Computed values

With ωB97M-V/C-PCM//B3LYP-D4, we obtain for the oxidative attack of Br<sub>2</sub> on the In–N bond of the In(OH)<sub>2</sub>(H<sub>2</sub>O)–NH<sub>2</sub> cluster model of InN in water (extra explicit H2O: 3, etchant: 1 mol/L, reaction type: multistep oxidation) (remark: this method missed its lab check; includes the metal's uptake of water; the metal may hold too few waters) a ΔG(separated reactants → reactant complex) at 25 °C of 8.8 kJ/mol, a ΔG<sub>INT1</sub> vs. separate reactants (bond unbroken, no new ligand other than H2O on the metal, 25 °C) of -28.4 kJ/mol, a Gibbs energy of the third transition state relative to the separated reactants (In-Br forms and In-O breaks, 25 °C) of -28.8 kJ/mol, a Gibbs energy of the third intermediate relative to the separated reactants (with the bond whole and a new group other than water on the metal after the oxidant has split, 25 °C) of -70.8 kJ/mol and a Gibbs free energy of the fourth transition state (In-N bond cleavage) relative to the separated reactants at 25 °C of -38.1 kJ/mol.